compound; symmetry; system; method; result
La2Cd2Ge; Cmcm; -; MACE-MPA-0 (machine-learned potential); lowest optical phonon at the zone centre (negative if imaginary) 20.42 cm⁻¹
ordered Sn0.2Ge0.8; R-3m; -; TASK; calculated band gap 0.00 eV
FePd3Ag; Cmcm; -; GGA-PBEsol; net moment 0.80 μB per atom
CaIn2SiO6; Cc; -3.6% biaxial strain in the (001) plane, other dimensions held; r2SCAN0; calculated smallest direct gap 5.189 eV